Simulation summary

PBEsol predicts that a Bi_Sn center in MoSnSi in P3212 (1 out of 9) has a substitution energy of 1.8 eV. PET-OMat-S (machine-learned potential) predicts that an I_Te center in Zn4TeS3 in P-43m (1 out of 4) has a substitution energy of 0.6 eV. LDA predicts that a Zn_Ga center in GaAlN2 in P3m1 (1 out of 9) has a substitution energy of 2.6 eV. vdW-DF-cx predicts that a Nb_Zr center in Ba2ZrSnO6 in P4/mmm (1 out of 4) (remark: doubtful: it includes the strain energy of another functional's geometry) has a substitution energy of 2.2 eV. PET-OMat-S (machine-learned potential) predicts that a Pb_In center in In4Sb3As in P-43m (1 out of 16) has a substitution energy of 0.7 eV. r2SCAN predicts that a Sn_Al center (site 1 of 7) in Al7P2As5 in R3m (1 out of 21) has a substitution energy of 2.2 eV. RPBE predicts that a Si_Ga center (site 2 of 3) in Ga3AlO6 in Cm (1 out of 9) (remark: doubtful: it includes the strain energy of another functional's geometry) has a substitution energy of -0.7 eV. MACE-MPA-0 (machine-learned potential) gives a N_O center (site 3 of 4) in LaAgHf2O6 in Pmn21 (1 out of 24) a substitution energy of 4.7 eV. RPBE gives O substituting for N (site 3 of 4) in Sc4In3N7 in C2/m (1 in 14) (remark: doubtful: it includes the strain energy of another functional's geometry) a substitution energy of -2.4 eV. PBE gives Pb substituting for Al (next to 4 Al and 10 Li) in Li5Al4 in P-3m1 (1 in 16) (remark: doubtful: it includes the strain energy of another functional's geometry) a substitution energy of 0.4 eV. r²SCAN+rVV10 predicts that P substituting for S in Pt2SSe2Te in P3m1 (1 in 4) (remark: doubtful: it includes the strain energy of another functional's geometry) has a substitution energy of 0.2 eV. revPBE gives a Se_Br center in lithium bromide in I4/mmm (+2% (001) epitaxial strain, dopant fraction 1/16) (remark: doubtful: it includes the strain energy of another functional's geometry) a substitution energy of 2.5 eV.